Simulation summary

Task: estimate the r2SCAN meta-GGA result for a (10$\bar{1}$) slab of Al1 H4 Li1 (P2/c).
Answer: surface energy σ 0.38 J/m²

Task: estimate the r2SCAN meta-GGA result for the (101) surface of WFeB (Pnma).
Answer: surface energy σ 3.24 J/m²

Task: estimate the r2SCAN meta-GGA result for a (10$\bar{1}$0) slab of C5 Hf1 W4 (P6$_{3}$/mmc).
Answer: surface energy σ 3.20 J/m²

Task: estimate the r2SCAN+rVV10 result for a (012) slab of Br4 K1 Tl1 (Pnna).
Answer: surface energy σ 0.18 J/m²

Q: What does r2SCAN meta-GGA give for a (101) slab of O1 V1 (C2/m)?
A: The surface energy σ is 1.38 J/m².

Task: estimate the r2SCAN meta-GGA result for a (114) slab of Cr1 Ga3 Ru4 (I4/mmm).
Answer: surface energy σ 2.08 J/m²

Q: What does r2SCAN meta-GGA give for a (100) slab of As2 Ga1 Mn1 (I$\bar{4}$2d)?
A: The surface energy σ is 0.70 J/m².

Task: estimate the r2SCAN meta-GGA result for a (211) slab of Nb3 Zn1 (Pm$\bar{3}$n).
Answer: surface energy σ 2.05 J/m²